Computed values

zinc-blende GaP, hydrogen–magnesium defect pair (H_i–Mg_Ga), charge 0, Cs symmetry, local vibrational mode: the 2nd highest of 6, a bend or wag of H across its bond to P / DFT (r2SCAN) (remark: the cell may be too small; less sure, as it changed much with one k-point) / share of the mode's kinetic energy (on the defect's H): 0.81 / share of the mode's kinetic energy (on a P 1.41 Å from the defect's H): 0.12 / share of the mode's kinetic energy (on the defect's Mg): 0.05 / angle of the motion from a ⟨100⟩ direction (for the defect's H): 23 degrees
wurtzite GaN (space group No. 186), beryllium–iron defect pair (Be_i–Fe_Ga), charge +1, Cs symmetry, local vibrational mode: the 7th highest of 7, in a phonon gap / DFT (r2SCAN) / share of the mode's kinetic energy (on an N 1.79 Å from the defect's Be): 0.36 / share of the mode's kinetic energy (on the defect's Be): 0.25 / share of the mode's kinetic energy (on an N 1.64 Å from the defect's Be, the higher in share of 2 such): 0.13 / share of the mode's kinetic energy (on an N 1.64 Å from the defect's Be, the lower in share of 2 such): 0.12 / share of the mode's kinetic energy (on a Fe 2.23 Å from the defect's Be): 0.04 / angle of the motion from the c axis (for the defect's Be): 50 degrees